BEEF-vdW on rev-vdW-DF2 geometries predicts that an ordered monolayer of the carboxylic acid C9H18O2 (R-COOH → RCOO* + ½ H2, R = octyl) on unmodified niobium (110) (surface density 4.34 molecules per nm², 1 in each cell) (remark: not checked against measurements) has a work function of the uncoated surface of 4.68 eV.

LDA gives halite-structured AlN with a cation-site Si occupancy of 2.08% and an anion-site C occupancy of 2.08% (fully relaxed Al47SiCN47 supercell, one special quasi-random structure) (remark: the same calculation in r2SCAN+rVV10 missed its lab check) an energy relative to the wurtzite phase of 218.6 meV per formula unit.

HSE06 gives the Be-O pair (Be_Si–O_i) in 4H-SiC in P6_3mc (4H polytype, charge -1, spin 1/2, on the quasi-cubic site of Si, about Cs symmetry, nucleus: Si with 4 C at 1.81 to 1.88 Å, 1.81 Å from the atom with the most spin, mean of 2 alike) (remark: the isotropic part lacks core polarization) a principal ²⁹Si hyperfine value (smallest in size) of 34.1 MHz, a principal ²⁹Si hyperfine value (middle in size) of 34.8 MHz and a principal ²⁹Si hyperfine value (largest in size) of 37.7 MHz.

HSE06 on r2SCAN geometries gives the recoil ejection of AlF from the surface of fluorinated α-Al2O3(0001) slab, 5.1 F nm⁻² terminal and 5.1 F nm⁻² bridging (AlF kicked as a unit along the outward surface normal, shared ligands included, bound by 5 Al-O and 2 F-Al bonds, Al 3.24 Å below the topmost atom, 1.37 nm² supercell, T = 0 K) (remark: not checked against measurements) a frozen-atom removal energy (to take neutral AlF far away with every atom frozen) of 14.34 eV.

B3LYP-D4/C-PCM gives the first transition state in the aqueous cleavage of the Si-N bond of SiF2-NH in the ring SiF2NH(SiH2NH) (a cluster model of silicon nitride) by HF (3 further explicit waters, etchant at 1 mol/L, associative path; at this point: Si-F forms and H transfer) a Si-N distance (bond to the leaving group) of 1.722 Å, a magnitude of the imaginary frequency of 197 cm-1, a Si-F distance (forming bond) of 2.349 Å and an angle between the forming bond and the bond to the leaving group of 81 degrees.

harmonic transition-state theory on r2SCAN+rVV10//rev-vdW-DF2 gives the reaction Si2H6* + Cl* → SiH3SiH2* + HCl* on Ru/Si-terminated CsCl-type RuSi(110) precovered with 7.2 Cl per nm² (0.97 nm² cell) (remark: the same calculation in rev-vdW-DF2 missed its lab check on clean surfaces' barriers; the surface itself rearranges; the layer rearranges into a higher form than its reference, and a lower one may exist; the barrier may be far too high, as the path may not begin at the reactant's lowest pose) a log10 of the forward rate constant in s⁻¹ (200 °C, per site at unit coverages) of -2.5, a log10 of the forward rate constant in s⁻¹ (300 °C, per site at unit coverages) of 0.5 and a log10 of the forward rate constant in s⁻¹ (400 °C, per site at unit coverages) of 2.6.

r2SCAN+rVV10 predicts that 2-atom Ti cluster on the Ag(111) surface (lowest-energy structure lying parallel to the surface) has a shortest Ti-Ti distance within the cluster of 2.04 Å, a shortest distance to a surface Ag atom of 2.71 Å, a net Bader charge on the cluster of 1.20 e, a net Hirshfeld spin moment on the cluster of 1.8 μB and an adhesion energy against the free cluster frozen in this shape (positive if bound) of 4.31 eV.

r2SCAN + defect scattering theory predicts that the N-vacancy pair (N_i–V_Al) in Os2Al3 in I4/mmm (Al(2a) vacancy) (remark: not checked against measurements; spin-orbit coupling would change it; only metastable, as the same atoms are lower as a pair) has a residual resistivity in the dilute limit (averaged over directions) of 79.9 μΩ cm per at.%, a residual resistivity in the dilute limit (along a) of 27.6 μΩ cm per at.% and a residual resistivity in the dilute limit (along c) of 184 μΩ cm per at.%.

HSE06 on r2SCAN+rVV10 geometries predicts that Ba-substituted polar orthorhombic Hf0.5Zr0.5O2 with Ba on 3.12% of cation sites and 1.56% of the O sites vacant to compensate it (uniform switching with polar-spacer interchange, (001) film, ε_biax = +1%, one quasirandom Zr16Hf15BaO63 cell) (remark: not checked against measurements; may be too low, as this method's own top may lie elsewhere) has a switching barrier of 20.2 meV per formula unit.

ωB97M-V/SMD//B3LYP-D4 gives the second transition state in the aqueous cleavage of the Ga-O bond of GaF2(H2O)-OGa(OH)2(H2O) (a cluster model of Ga2O3) by HCl (3 further explicit waters, etchant at 1 mol/L, its parts already together, a path on which the metal first binds the new group; at this point: Ga-O breaks) a Ga-O Wiberg bond order (bond to the leaving group) of 0.11.

r2SCAN predicts that a Ga atom (bonded to 5 O; 3.30 Å from the defect) at interstitial H (charge +1; as a hydroxyl; nearest metals Ga at 2.4 Å, Zn at 2.5 Å, In at 2.9 Å, Zn at 3.0 Å and Ga at 3.3 Å) in a-InGaZnO4 (cooling rate 3 K/ps) (remark: not checked against measurements; a learned potential made the glass; without the cell's charged background, about 0.2 eV higher per unit of positive charge; with the core hole its sign may differ) has an initial-state Ga 1s binding-energy shift (relative to its element's mean in the defect-free film) of -0.21 eV and an initial-state Ga 1s binding-energy shift (relative to the same atom without the defect) of 0.05 eV.

HSE06 on r2SCAN geometries predicts that a Zn atom (bonded to 3 O and 1 H; to 4 O without the defect; 1.92 Å from the defect) at an O vacancy holding one H (charge +1; as H on metal; the missing O was bonded to 2 Ga and 1 Zn; nearest metals Ga at 1.9 Å, Zn at 2.0 Å, Ga at 2.5 Å, Ga at 2.5 Å and Zn at 3.5 Å) in amorphous Ga-Zn-O with Ga:Zn = 2:1 (remark: such values missed their lab check; a learned potential made the glass; includes a lasting rearrangement of the glass) has a quadrupole coupling C_Q of ⁶⁷Zn of 42.1 MHz.

LAK on r2SCAN geometries predicts that an O atom (bonded to 3 In and 1 Zn; 3.00 Å from the defect) at an O vacancy (charge 0; the missing O was bonded to 2 In and 2 Zn; nearest metals Zn at 1.7 Å, In at 1.8 Å, In at 2.1 Å, Zn at 2.3 Å and Zn at 3.0 Å) in amorphous In-Zn-O with In:Zn = 1:1 (remark: such values missed their lab check; a learned potential made the glass) has a quadrupole coupling C_Q of ¹⁷O of -1.51 MHz.

HSE06 gives a vanadium dopant on a Zr site in baddeleyite (ZrO2) (charge -1, spin 1, about C1 symmetry, nucleus: O with 2 Zr at 2.03 to 2.11 Å and 1 V at 2.05 Å, 2.05 Å from the atom with the most spin) a net p spin on the atom (in its PAW sphere) of 0.003 electrons.

r2SCAN gives a Ga atom (with a share of the trapped electrons; neighbours O at 1.80, 1.90 and 1.96 Å; nearest metal Ga at 2.35 Å; 1.77 Å from the defect) at an O vacancy holding one H (charge -1; as H on metal; the missing O was bonded to 3 Ga; nearest metals Ga at 1.8 Å, Ga at 1.8 Å, Ga at 1.9 Å, Zn at 3.6 Å and Ga at 3.6 Å) in amorphous Ga-Zn-O with Ga:Zn = 5:1 (remark: not checked against measurements; a learned potential made the glass; metals trap two of the electrons; without the cell's charged background, about 0.2 eV higher per unit of positive charge; with the core hole its sign may differ) an initial-state Ga 1s binding-energy shift (relative to its element's mean in the defect-free film) of -0.52 eV and an initial-state Ga 1s binding-energy shift (relative to the same atom without the defect) of -0.34 eV.

r2SCAN + harmonic transition-state theory gives one additional S atom incorporated in an amorphous Ti35Al15N50 matrix (averaged over cells, tunneling neglected) (remark: not checked against measurements; a site's energy may be too low, if the glass itself settled; the glass itself settled at a saddle, which makes this unsure; a most stable site has a host atom moved to another place, and a lower one may have been missed; an unconverged hop may be higher; the glass itself settled at a site, which makes this unsure; one hop may have a higher saddle; mostly host atoms move at a saddle, so the prefactor is poor; for H in metallic glasses such barriers are mostly above the measured ones; a learned potential made the glass; may be off by several orders of magnitude) a log10 of the diffusivity in m²/s (25 °C) of -84.5, a log10 of the diffusivity in m²/s (100 °C) of -68.9 and a log10 of the diffusivity in m²/s (400 °C) of -41.2.

harmonic transition-state theory on optB88-vdW//rev-vdW-DF2 gives the reaction CH4* → CH3* + H* on Si-terminated tetragonal WSi2(112) precovered with 4.8 CH3 per nm² (in-plane cell area 1.24 nm²) (remark: the same calculation in rev-vdW-DF2 missed its lab check on clean surfaces' barriers) a log10 of the forward rate constant in s⁻¹ (200 °C) of -11.8, a log10 of the forward rate constant in s⁻¹ (300 °C) of -8.0, a log10 of the forward rate constant in s⁻¹ (400 °C) of -5.3, a log10 of the backward rate constant in s⁻¹ (300 °C, per site at unit coverages) of -0.1 and a log10 of the reaction probability per collision from the gas (300 °C, if the layer doesn't block it) of -19.6.

ωB97M-V//ωB97X-D3(BJ) predicts that the reactant complex (RC) of the protolysis MoO(OH)2Cl2(g) + H2O(g) → MoO(OH)3Cl(g) + HCl(g) (S = 0) (remark: not checked against measurements) has an enthalpy at 298 K relative to the separated reactants of -45.4 kJ/mol.

DD-PBE0 on r2SCAN geometries gives interstitial Mo in densified vitreous SiO2 (charge: +1, configurational average over supercells) (remark: not checked against measurements; the glass is a bond-switching model; an electronic state is unsure) a barrier to migrate 10 Å from its lowest site of 1.18 eV.

r2SCAN on r2SCAN+rVV10 geometries predicts that a surface O atom (bonded to H and Si, and to Ga of the adsorbate; donating an H bond to O; 0.1 Å below the adsorbate-free surface's top heavy atom) beside the adsorbed product of the step O-GaMe2* + NH3 → O-GaMe(NH2)* + CH4 (earlier: GaMe3 binds at O-H and loses Me as CH4) on α-cristobalite SiO2(101) with 4.9 Q³ silanols/nm² (surface coverage 0.61 nm⁻²) (remark: the product may have lower forms) has a Bader charge of O (ground state) of -1.47 e and a Bader charge of O (with the core hole, counting its charge) of -0.90 e.

r2SCAN+rVV10 predicts that a 5-atom Re cluster on monolayer MoTe2 (remark: this method missed its lab check; reactions weren't searched for, so a lower one may exist) has an energy of a form that breaks surface bonds, relative to the lowest intact form of -10.27 eV.

HSE06 gives Ru on In's site in zinc-blende InP in F-43m (in its lowest form at each charge) a transition level above the valence band top at a hydrostatic volume change of -1.5% (+1/0) of 0.852 eV, a transition level above the valence band top at a hydrostatic volume change of +1.5% (+1/0) of 0.869 eV, a transition level above the valence band top at -2% biaxial strain in the (001) plane in the most favourable orientation (+1/0) of 0.690 eV, a transition level above the valence band top at +2% biaxial strain in the (001) plane in the most favourable orientation (+1/0) of 0.679 eV, a transition level above the valence band top at -1% strain under uniaxial stress along [110] in the most favourable orientation (+1/0) of 0.794 eV and a transition level above the valence band top at +1% strain under uniaxial stress along [110] in the most favourable orientation (+1/0) of 0.784 eV.

ωB97M-V/SMD//B3LYP-D4 predicts that the aqueous cleavage of the Si-N bond of Si(OSiH3)3-NHSiH3 (a cluster model of silicon oxynitride) by H2PO4⁻ (3 further explicit waters, etchant at 1 mol/L, associative path) (remark: this method missed its lab check; the change with temperature is unreliable; ωB97M-V's Si-N barriers are far below those from measured etch rates) has a Gibbs energy barrier at 80 °C (largest rise from the reactants or any minimum reached first) of 78.3 kJ/mol, a log10 of the Eyring rate per bond in s⁻¹ (80 °C, 1 mol/L of etchant) of 1.3, a Gibbs energy barrier at 160 °C (largest rise from the reactants or any minimum reached first) of 97.1 kJ/mol and a log10 of the Eyring rate per bond in s⁻¹ (160 °C, 1 mol/L of etchant) of 1.2.

r2SCAN + T-matrix and Boltzmann transport predicts that Cr on Al's site in zinc-blende AlP in F-43m (charge +1, 2 unpaired electrons, no free-carrier scattering, 1e20 defects/cm³) (remark: this method missed its lab check on dopants that give free carriers; the defect's scattering is probably a little low; leaves out scattering by the defect's spin or reorientation) has a lattice thermal conductivity at 300 K (free paths limited by boundaries to 20 nm) of 11.6 W/(m K), a lattice thermal conductivity at 300 K (free paths limited by boundaries to 100 nm) of 25.0 W/(m K) and a lattice thermal conductivity at 300 K (free paths limited by boundaries to 1000 nm) of 45.9 W/(m K).